| compound | symmetry | system | theory | remark | result |
|---|---|---|---|---|---|
| alpha-Al2O3 | R-3c, rhombohedral | N_O–N_O center, charge -1, spin 1/2, about C1 symmetry, nucleus: Al with 5 O at 1.86 to 2.01 Å and 1 N at 1.87 Å, 1.87 Å from the atom with the most spin | DD-PBE0 on HSE06 geometries | - | ²⁷Al CQ -7.62 MHz; N↑ − N↓ in the atom's Voronoi cell 0.001 electrons |
| AlN | - | N_Al, charge +3, spin 1/2, about Cs symmetry, nucleus: Al with 4 N at 1.88 to 1.91 Å, 4.77 Å from the atom with the most spin, mean of 2 alike | DFT-HSE06 | the sign means little, as η is near 1 | ²⁷Al CQ 2.61 MHz; electric field gradient asymmetry parameter 0.96 |